Simulation summary

PtWSe2Te2 [Pm]
functional: r²SCAN+rVV10
density of states within about 0.2 eV of the Fermi energy: 0.332 states/eV per atom

L12 Zn₃Mn
functional: DFT-PBE
remark: not the ground state
density of states within about 0.2 eV of the Fermi energy: 0.577 states/eV per atom
average electron speed at the Fermi level: 5.063 10⁵ m/s
spin polarization near E_F: -30.75 %
maximum site-projected spin moment: 2.897 Bohr magnetons
expt.: Zn3Mn (α): ordered moment = 2.5 μB (for Mn, neutron diffraction)

TiCoCuPt [P4mm]
functional: DFT-PBEsol
remark: doubtful
density of states within about 0.2 eV of the Fermi energy: 0.527 states/eV per atom
average electron speed at the Fermi level: 2.212 10⁵ m/s
intraband plasma frequency ω_p (isotropic average): 2.574 eV
ħω_p,ab: 2.967 eV

DyY [P-6m2]
functional: DFT (LDA)
density of states within about 0.2 eV of the Fermi energy: 5.871 states/eV per atom
average electron speed at the Fermi level: 0.775 10⁵ m/s
spin polarization near E_F: -73.38 %
maximum site-projected spin moment: 4.603 Bohr magnetons

D022 niobium trialuminide, uniaxial ε_[001] = +3.6%, ε_⊥ = 0
functional: DFT (r2SCAN)
density of states within about 0.2 eV of the Fermi energy: 0.127 states/eV per atom
strain-induced change in total energy: 17.42 meV per atom
uniaxial stress (tension positive): 9.612 GPa

Al₂Ni [P3̄m1], +0.5% biaxial strain parallel to (0001)
functional: DFT (r2SCAN)
density of states within about 0.2 eV of the Fermi energy: 0.395 states/eV per atom
strain-induced change in total energy: 0.558 meV per atom
mean in-plane normal stress in the tension-positive convention: 1.420 GPa

Hg₂GaK [F4̄3m]
functional: DFT (LDA)
density of states within about 0.2 eV of the Fermi energy: 0.432 states/eV per atom
average electron speed at the Fermi level: 8.646 10⁵ m/s

NiAgRu₆ [P6̄m2]
functional: vdW-DF-C09
density of states within about 0.2 eV of the Fermi energy: 1.520 states/eV per atom